Simulation summary

Calculations on one CO molecule in amorphous GeS2 (at one cell's bottleneck, centred 2.21 Å from the nearest atom of the undisturbed glass, closest contact C to S 2.79 Å, at the transition state) with r2SCAN+rVV10 (remark: a learned potential made the glass) yield a harmonic wavenumber of the guest with the glass held still (highest mode) of 2140 cm-1, a harmonic wavenumber of the guest with the glass held still (2nd highest mode) of 210 cm-1, a harmonic wavenumber of the guest with the glass held still (3rd highest mode) of 210 cm-1, a harmonic wavenumber of the guest with the glass held still (4th highest mode) of 150 cm-1 and a harmonic wavenumber of the guest with the glass held still (5th highest mode) of 100 cm-1.

With r2SCAN+rVV10, we obtain for one Xe atom in amorphous SiO2 of ordinary density, built by bond switching (at one cell's lowest site, centred 3.67 Å from the nearest atom of the undisturbed glass, closest contact Xe to O 3.69 Å, at rest) (remark: the glass is a bond-switching model) a harmonic wavenumber of the guest with the glass held still (highest mode) of 30 cm-1, a harmonic wavenumber of the guest with the glass held still (2nd highest mode) of 20 cm-1 and a harmonic wavenumber of the guest with the glass held still (3rd highest mode) of 10 cm-1.

With r2SCAN+rVV10, we obtain for one CH4 molecule in hydrogenated amorphous silicon carbon nitride (SiCN:H) with 21 at.% H (model composition Si₄₆N₃₂C₂₆H₂₈) (at one cell's bottleneck, in a ring of 9 Si, 4 C and 5 N atoms, centred 1.18 Å from the nearest atom of the undisturbed glass, closest contact H to H 1.65 Å, at the transition state) (remark: the glass is a bond-switching model; for the intact gas, which may also react with the glass) a harmonic wavenumber of the guest with the glass held still (7th highest mode) of 1380 cm-1, a harmonic wavenumber of the guest with the glass held still (8th highest mode) of 1340 cm-1, a harmonic wavenumber of the guest with the glass held still (9th highest mode) of 1320 cm-1, a harmonic wavenumber of the guest with the glass held still (10th highest mode) of 720 cm-1, a harmonic wavenumber of the guest with the glass held still (11th highest mode) of 520 cm-1 and a harmonic wavenumber of the guest with the glass held still (12th highest mode) of 440 cm-1.

Calculations on one H2 molecule in amorphous Y2Si2O7 (at one cell's bottleneck, in a ring of 3 Y and 3 O atoms, centred 1.86 Å from the nearest atom of the undisturbed glass, closest contact H to O 1.86 Å, at the transition state) with r2SCAN+rVV10 (remark: a learned potential made the glass; bonds of the glass change; a lower path may be missing) yield a harmonic wavenumber of the guest with the glass held still (highest mode) of 4180 cm-1, a harmonic wavenumber of the guest with the glass held still (2nd highest mode) of 1140 cm-1, a harmonic wavenumber of the guest with the glass held still (3rd highest mode) of 970 cm-1, a harmonic wavenumber of the guest with the glass held still (4th highest mode) of 790 cm-1 and a harmonic wavenumber of the guest with the glass held still (5th highest mode) of 740 cm-1.

Calculations on one N2 molecule in Hf₂Si₂O₅N₂ in the amorphous state (at one cell's bottleneck, in a ring of 3 Hf, 1 Si, 3 N and 1 O atoms, centred 2.15 Å from the nearest atom of the undisturbed glass, closest contact N to N 2.34 Å, at the transition state) with r2SCAN+rVV10 (remark: a learned potential made the glass; for the intact gas, which may also react with the glass; the gas is partly an ion, which semilocal DFT favours) yield a harmonic wavenumber of the guest with the glass held still (highest mode) of 2130 cm-1, a harmonic wavenumber of the guest with the glass held still (2nd highest mode) of 370 cm-1, a harmonic wavenumber of the guest with the glass held still (3rd highest mode) of 350 cm-1, a harmonic wavenumber of the guest with the glass held still (4th highest mode) of 300 cm-1 and a harmonic wavenumber of the guest with the glass held still (5th highest mode) of 240 cm-1.

Calculations on one H2O molecule in amorphous MgSiO3 (at one cell's bottleneck, in a ring of 1 Mg, 5 Si and 6 O atoms, centred 1.23 Å from the nearest atom of the undisturbed glass, closest contact H to O 1.51 Å, at the transition state) with r2SCAN+rVV10 (remark: a learned potential made the glass; bonds of the glass change; for the intact gas, which may also react with the glass; one of the path's saddles is unconfirmed, so the barrier may be too low; a lower path may be missing) yield a harmonic wavenumber of the guest with the glass held still (7th highest mode) of 470 cm-1 and a harmonic wavenumber of the guest with the glass held still (8th highest mode) of 460 cm-1.

With r2SCAN+rVV10, we obtain for one Ar atom in Ga₂O₃ in the amorphous state (at the transition state in the bottleneck of one simulation cell, centered 1.81 Å from the nearest atom of the unperturbed glass, shortest contact Ar···O 2.50 Å) (remark: a learned potential made the glass; bonds of the glass change; what the saddle joins is unconfirmed; a lower path may be missing; the top is approximate, as no saddle converged) a harmonic wavenumber of the guest with the glass held still (highest mode) of 270 cm-1 and a harmonic wavenumber of the guest with the glass held still (2nd highest mode) of 250 cm-1.

With r2SCAN+rVV10, we obtain for one Ne atom in Al₂SiO₅ in the amorphous state (static structure, most stable location in one simulation box, center-to-nearest-atom distance in undisturbed glass: 2.95 Å, shortest contact: Ne···O 2.98 Å) (remark: a learned potential made the glass; bonds of the glass change) a harmonic wavenumber of the guest with the glass held still (highest mode) of 70 cm-1, a harmonic wavenumber of the guest with the glass held still (2nd highest mode) of 50 cm-1 and a harmonic wavenumber of the guest with the glass held still (3rd highest mode) of 40 cm-1.